First-principles data

Formula & System & Functional & Remark & log_10 r for barrier crossing from the gas phase (r in s⁻¹ per unoccupied site, p = 1 Torr, T = 400 °C) & log_10 r for barrier crossing from the gas phase (r in s⁻¹ per unoccupied site, p = 1 Torr, T = 600 °C) & log_10 r for barrier crossing from the gas phase (r in s⁻¹ per unoccupied site, p = 1 Torr, T = 800 °C) & log_10 r for barrier crossing from the gas phase (r in s⁻¹ per unoccupied site, p = 1 Torr, T = 1000 °C) & log10 of the rate constant (s⁻¹) for reaction from the adsorbed state at 400 °C & log10 of the rate constant (s⁻¹) for reaction from the adsorbed state at 600 °C \\
\hline
clean Si(111)-2×2 with adatoms & reaction SiHCl3(g) → SiCl3* + H* (dissociative adsorption; SiCl3 goes to the Si rest atom and H to the Si adatom) at an adatom and the nearest rest atom (bare Si and bare Si), calculated in a cell of 1.54 square nanometers & transition-state theory on rev-vdW-DF2//r2SCAN+rVV10 & r2SCAN+rVV10 missed its lab check on barriers; a barrierless path may exist & 1.8 & 1.7 & 1.7 & 1.8 & 9.5 & 10.1 \\